DFT results

an interstitial N₂ molecule in a-InGaO with In:Ga = 3:1 (void-adjacent site where it sits as molecular N₂ in charge state 0, one N bonded to In at 2.41 Å and the other to no metal, EF at the CBM, relative to N₂ gas) was studied in HSE (remark: a learned potential made the glass; not checked against measurements; without dispersion; one site in one model), where its formation energy at charge 0 equals 1.87 eV.